Simulation summary

NHN_ads on nickel (111) | optB88-vdW//rev-vdW-DF2 (remark: the same calculation in rev-vdW-DF2 missed its lab check) | reaction energy of formation from gaseous NH$_{3}$ and gaseous H$_{2}$ 1.66 eV
α-cristobalite SiO$_{2}$(101) surface with 4.9 single silanol groups per nm², band of the torsion of OH bonded to Si (mixed with the bend of OH bonded to Hf; 2 modes per cell) at the reacting site after the step Hf-O-H* + SiCl4 → Hf-O-SiCl3* + HCl (earlier: HfCl4 binds at O-H and loses Cl as HCl, then H2O replaces the grafted group's Cl with OH, releasing HCl (three times)), 1.6 nm² cell | rev-vdW-DF2 (remark: not checked against measurements; the product may have lower forms) | IR intensity per cell with the field normal to the surface 9.7 km/mol
gaseous AlHFCl, name: chlorofluorohydridoaluminium | ωB97M-V//ωB97X-D3(BJ) | vertical IP 12.18 eV | IE_ad 11.47 eV
In-Ga-Zn oxide (amorphous, 1:2:1 metal atomic ratio), O atom (bonded to 2 In and 2 Ga at 1.91 to 2.33 Å), defect-free, quenched sample 1 | r2SCAN (remark: such values missed their lab check; a learned potential made the glass) | nuclear quadrupole coupling constant C_Q of ¹⁷O -1.58 MHz | η$_{Q}$ 0.68
amorphous InGaZnO$_{4}$ cooled from the melt at 3 K/ps, O atom (bonded to 2 In, 1 Ga and 1 Zn; 3.21 Å from the defect) at an O vacancy (charge +2; the missing O was bonded to 2 In, 1 Ga and 1 Zn; nearest metals Zn at 2.0 Å, In at 2.4 Å, Ga at 2.6 Å, In at 2.8 Å and Zn at 3.2 Å) | r2SCAN (remark: such values missed their lab check; a learned potential made the glass) | nuclear quadrupole coupling constant C_Q of ¹⁷O -4.12 MHz | η$_{Q}$ 0.44
a single Rh adatom on bare C54-TiSi2(001), including any reaction with the surface | PBEsol (remark: the same calculation in r2SCAN+rVV10 missed its lab check; may include a change of the surface itself; it reacts with the surface, and a lower structure may well be missing; the thin slab distorts; the surface is metastable, as it has a lower form) | energy gain on adsorption of an isolated atom, E(slab) + E(free atom) − E(adatom/slab) 7.73 eV
zinc blende GaN co-doped with 4.17% Zn and 2.08% Ta on the cation sites, stress-free, one quasi-random Ga45Zn2TaN48 cell | r2SCAN+rVV10 | volume per cation site 22.81 Å³
a free-standing (001) film of 6 cation layers cut from polar orthorhombic (Pca21) Hf0.5Zr0.5O2, polar axis c, Hf and Zr in alternate planes, with 2 NH3 taken up on each face per 26 Å² cell, faces named by its polarization as cut | HSE06 on r2SCAN+rVV10 geometries (remark: not checked against measurements) | parent bulk phase energy with the monoclinic (P21/c) bulk set to zero 67.1 meV per cation
clean (10-10) face of InN, reaction Ga (adatom) + In (top layer) → Ga (top layer) + In (adatom) (incorporation of an adatom), 1.61 nm² cell | r2SCAN+rVV10 | Bader charge of the Ga atom (as an adatom) 0.57 e | Bader charge of the Ga atom (in the top layer) 1.49 e
reactant complex of the gas-phase reaction HfCpCl3 + Si(NH2)3 → HfCpCl2 + SiCl(NH2)3, doublet; second reactant: a molecular model of a K centre, which is a threefold Si with an unpaired electron; surface modeled: silicon nitride | r2SCAN-D4//ωB97X-D3(BJ) (remark: not checked against measurements; strong spin-orbit coupling is left out) | ΔH(298 K) relative to separated reactants -102.2 kJ mol⁻¹
gas-phase TaCl$_{2}$Br fragmenting into TaCl$_{2}$ and atomic bromine | ωB97M-V//ωB97X-D3(BJ) (remark: not checked against measurements; a ground state's spin is unsure) | bond dissociation energy at 0 K 4.04 eV
gaseous BCl2 | PBE0-D3(BJ) | R(B-Cl), central atom-ligand 1.719 angstrom | IAO charge on the central B 0.02 e | atoms-in-molecules (AIM) charge of the central B atom 1.42 e
one Sb atom on free-standing monolayer 1H-MoS2 with three empty S columns about one ring, where it lands | r2SCAN+rVV10 | q$_{Bader}$(Sb) -0.09 e | Hirshfeld spin moment of Sb 0.03 μ_B | net spin moment 1 μ_B | nearest-neighbour Sb–Mo distance 2.70 angstrom
unsupported (-101) nanosheet comprising 8 cationic layers of m-HfO$_{2}$ (P21/c), with 1 × (O added as a peroxide) on each face per 35 Å² cell | r2SCAN+rVV10 (remark: not checked against measurements) | percent change in the distance between cation planes 1 and 2 with respect to the bulk (counting inward from each surface and averaging the two) -7.2 % | percent change in the distance between cation planes 2 and 3 with respect to the bulk (counting inward from each surface and averaging the two) 2.8 % | percent change in the distance between cation planes 3 and 4 with respect to the bulk (counting inward from each surface and averaging the two) 1.0 % | percent change in the distance between cation planes 4 and 5 with respect to the bulk (counting inward from each surface and averaging the two) -0.1 %
dangling bond on an As atom back-bonded to one As, one Ga and one In, near the interface between Al$_{2}$O$_{3}$ and In$_{0.5}$Ga$_{0.5}$As(001) terminated by As, 1.3 Å into the In0.5Ga0.5As from interface 1, the upper As-terminated (001) face of In0.5Ga0.5As against Al2O3, total charge +1, reaction: As-H + H in a bond of the channel → bare As + H2 | r2SCAN (remark: one path at one site in one model; the bonds that change differ from those named; the reactants have a lower arrangement; a lower spin state wasn't relaxed; not checked against measurements) | E$_{TS}$ − E$_{IS}$ 1.60 eV | reaction energy 0.85 eV
polar orthorhombic (Pca21) ZrO2 with Y on 3.12% of the cation sites and Nb on 3.12% of the cation sites, stress-free, one quasi-random Zr30YNbO64 cell, lowest unconstrained path found for polarization reversal in 32 formula units | LDA (remark: not checked against measurements) | ferroelectric switching energy barrier 27.9 meV per formula unit